{"formula": "LuAgTe2", "sg": "R-3m", "xc": "r2SCAN", "electronic dielectric constant": 9.95}
{"formula": "SmBiV2O8", "sg": "I-4m2", "xc": "PBEsol", "electronic dielectric constant": 4.99, "frequency of the lowest Γ-point optical mode [1/cm]": 54, "highest Γ-point phonon frequency including LO–TO splitting [1/cm]": 930, "width of the range with a negative dielectric constant within the 770–1250 cm⁻¹ window [1/cm]": 105}
{"formula": "Li3Lu(BO3)2", "sg": "P-3", "xc": "r2SCAN", "electronic dielectric constant": 2.87, "frequency of the lowest Γ-point optical mode [1/cm]": 110, "highest Γ-point phonon frequency including LO–TO splitting [1/cm]": 1383, "mean infrared-active phonon frequency [1/cm]": 159}
{"formula": "beta-GaO(OH)", "xc": "r2SCAN", "electronic dielectric constant": 3.64, "frequency of the lowest Γ-point optical mode [1/cm]": 158, "highest Γ-point phonon frequency including LO–TO splitting [1/cm]": 2968, "mean infrared-active phonon frequency [1/cm]": 312}